Computed values

Na2Ni3O6(O2) (space group P-1) by r²SCAN+U → net magnetic moment 0.08 μB/atom